Computed values

compound  symmetry  case  functional  remark  result
Au4In2SnSb(100) surface  I4/mmm  11.2 Å thick film  HISS  doubtful  N(E) within ~0.2 eV of E_F 0.382 states/eV per atom
TiAuAl  -  (11-20) slab, ~11 Å thick  v2-sregTM  -  N(E) within ~0.2 eV of E_F 1.036 states/eV per atom
hexagonal Ti3Sn(10-10) surface  -  15.2 Å thick film  BEEF-vdW  -  N(E) within ~0.2 eV of E_F 1.355 states/eV per atom
MgHfPtPd  F-43m  -  HISS  -  N(E) within ~0.2 eV of E_F 0.404 states/eV per atom; mean carrier speed at the Fermi energy 7.850 10⁵ m/s
Sc4Ag2CuAl(11-20) surface  R-3m  9.5 Å thick film  HSE06  -  N(E) within ~0.2 eV of E_F 0.531 states/eV per atom
W3B  Cmcm  -  r2SCAN  -  N(E) within ~0.2 eV of E_F 0.491 states/eV per atom
ScZrCoSi2  C2/m  -  r2SCAN  -  N(E) within ~0.2 eV of E_F 0.492 states/eV per atom
EuPd3  -  (111) slab, ~7 Å thick  HSE03  -  N(E) within ~0.2 eV of E_F 0.537 states/eV per atom; electron spin polarization in an energy window around E_F 17.68 %; maximum local spin moment 6.920 Bohr magnetons
Y2ZrCo2(100) surface  Immm  3.8 Å thick film  r2SCAN  -  N(E) within ~0.2 eV of E_F 0.650 states/eV per atom
Ba2Ag6In  P-3m1  (10-10) surface, 10.9 Å film  PBEsol  -  N(E) within ~0.2 eV of E_F 0.427 states/eV per atom
Mo2RuCu  P4mm  (110) surface, 6.7 Å film  HISS  -  N(E) within ~0.2 eV of E_F 0.606 states/eV per atom
Rh2ZnIn2  P4/mbm  -  HSE06  -  N(E) within ~0.2 eV of E_F 0.300 states/eV per atom